DFT results

According to DFT-r2SCAN, Ti3Nb4Mo2 in C2/m has a spectral reflectance R(λ) at 450 nm of 56 %, a spectral reflectance R(λ) at 550 nm of 60 %, a spectral reflectance R(λ) at 633 nm of 62 % and a spectral reflectance R(λ) at 650 nm of 62 %. At the DFT-r2SCAN level, SrCa2Si6 in C2/m shows a spectral reflectance R(λ) at 450 nm of 40 %, a spectral reflectance R(λ) at 550 nm of 45 %, a spectral reflectance R(λ) at 633 nm of 43 % and a spectral reflectance R(λ) at 650 nm of 43 %. At the DFT-r2SCAN level, Y2Ru2In in Immm shows a spectral reflectance R(λ) at 450 nm of 52 %, a spectral reflectance R(λ) at 550 nm of 53 %, a spectral reflectance R(λ) at 633 nm of 52 % and a spectral reflectance R(λ) at 650 nm of 52 %. At the DFT-r2SCAN level, Y₂MgPt₄Ga₃ in P4̄m2 shows a spectral reflectance R(λ) at 450 nm of 37 %, a spectral reflectance R(λ) at 550 nm of 51 %, a spectral reflectance R(λ) at 633 nm of 61 % and a spectral reflectance R(λ) at 650 nm of 62 %. According to DFT-r2SCAN, Sc₂ZrIr₉ in P4/mmm has a spectral reflectance R(λ) at 450 nm of 46 %, a spectral reflectance R(λ) at 550 nm of 61 %, a spectral reflectance R(λ) at 633 nm of 63 % and a spectral reflectance R(λ) at 650 nm of 63 %. According to DFT-r2SCAN, Zr₄CoAg in P4/mcc has a spectral reflectance R(λ) at 450 nm of 52 %, a spectral reflectance R(λ) at 550 nm of 56 %, a spectral reflectance R(λ) at 633 nm of 60 % and a spectral reflectance R(λ) at 650 nm of 61 %. According to DFT-r2SCAN, SrRh4As3 in P4/mmm has a spectral reflectance R(λ) at 450 nm of 50 %, a spectral reflectance R(λ) at 550 nm of 51 %, a spectral reflectance R(λ) at 633 nm of 55 % and a spectral reflectance R(λ) at 650 nm of 55 %. According to DFT-r2SCAN, IrPtZn₅ in P4/mmm has a spectral reflectance R(λ) at 450 nm of 55 %, a spectral reflectance R(λ) at 550 nm of 64 %, a spectral reflectance R(λ) at 633 nm of 63 % and a spectral reflectance R(λ) at 650 nm of 63 %. At the DFT-r2SCAN level, Sc₂NbZn in P4/mmm shows a spectral reflectance R(λ) at 450 nm of 50 %, a spectral reflectance R(λ) at 550 nm of 54 %, a spectral reflectance R(λ) at 633 nm of 55 % and a spectral reflectance R(λ) at 650 nm of 55 %. According to DFT-r2SCAN, Y₃CS₂ in Immm has a spectral reflectance R(λ) at 450 nm of 25 %, a spectral reflectance R(λ) at 550 nm of 25 %, a spectral reflectance R(λ) at 633 nm of 21 % and a spectral reflectance R(λ) at 650 nm of 20 %. At the DFT-r2SCAN level, Zr4AuAs in P4/mcc shows a spectral reflectance R(λ) at 450 nm of 52 %, a spectral reflectance R(λ) at 550 nm of 59 %, a spectral reflectance R(λ) at 633 nm of 60 % and a spectral reflectance R(λ) at 650 nm of 59 %. At the DFT-r2SCAN level, TmCo₄B in P6/mmm shows a spectral reflectance R(λ) at 450 nm of 53 %, a spectral reflectance R(λ) at 550 nm of 58 %, a spectral reflectance R(λ) at 633 nm of 62 % and a spectral reflectance R(λ) at 650 nm of 62 %.